Calculated properties

- Ho3ONSe2 [C2/m]: hybrid DFT (HSE06) (remark: 4f levels left out) calculated band gap 2.99 eV
- rhombohedral Rb2KEuCl6 [R-3m, no. 166]: hybrid DFT (HSE06) calculated band gap 2.68 eV
- monoclinic Hf4Fe2In3Sn2 [P2/m, no. 10]: DFT (r2SCAN) calculated band gap 0.00 eV
- monoclinic Ba3Zn2Bi4 [C2/m, no. 12]: r²SCAN+rVV10 calculated band gap 0.00 eV
- hexagonal Sr3NiIn3Ge2 [P-62m, no. 189]: DFT (r2SCAN) calculated band gap 0.00 eV
- tetragonal Sr2CaSi2 [P4/mbm, no. 127]: DFT (r2SCAN) calculated band gap 0.00 eV
- monoclinic Na3Mn2CrS6 [C2/m, no. 12]: hybrid DFT (HSE06) calculated band gap 0.89 eV
- monoclinic K3PrTm2Te6 [C2/m, no. 12]: hybrid DFT (HSE06) (remark: 4f levels left out) calculated band gap 1.92 eV
- triclinic C14H14Cl2N2O4 [P-1, no. 2]: hybrid DFT (HSE06) calculated band gap 4.92 eV
- monoclinic NaCaSiO3(OH) [P21, no. 4]: hybrid DFT (HSE06) calculated band gap 6.29 eV
- monoclinic Fr2Mg2Po3 [C2/m, no. 12]: hybrid DFT (HSE06) calculated band gap 1.35 eV
- monoclinic C12H12CaN2O8 [P21/c, no. 14]: hybrid DFT (HSE06) calculated band gap 3.89 eV
- monoclinic Ni2CrSe3 [P21/m, no. 11]: r²SCAN+rVV10 calculated band gap 0.00 eV
- trigonal Cs2TiNb6O18 [P-3m1, no. 164]: hybrid DFT (HSE06) calculated band gap 4.08 eV
- BaFe4P12 [Im-3]: hybrid DFT (HSE06) calculated band gap 0.00 eV
- monoclinic Nb2NiGe2 [C2/m, no. 12]: DFT (r2SCAN) calculated band gap 0.00 eV
- rhombohedral Ba4S3 [R-3m, no. 166]: hybrid DFT (HSE06) calculated band gap 0.00 eV
- orthorhombic SrCoHf2N4 [Cmcm, no. 63]: DFT (r2SCAN) calculated band gap 0.50 eV
- FrRa2Cr2F11 [I4/mmm]: hybrid DFT (HSE06) calculated band gap 5.86 eV
- rhombohedral germanium monoselenide (GeSe) [R-3m, no. 166]: hybrid DFT (HSE06) calculated band gap 0.18 eV; vs lab value: GeSe (orthorhombic): band gap = 1.2 eV (approximate value)
- orthorhombic BiGaO3 [Pnma, no. 62]: hybrid DFT (HSE06) calculated band gap 4.00 eV
- monoclinic TiIrO4 [Pc, no. 7]: hybrid DFT (HSE06) calculated band gap 1.04 eV
- Nb2Ir2SnGe [Pm]: hybrid DFT (HSE06) calculated band gap 1.22 eV
- orthorhombic LiTl2CuSe2 [Ibam, no. 72]: hybrid DFT (HSE06) calculated band gap 0.80 eV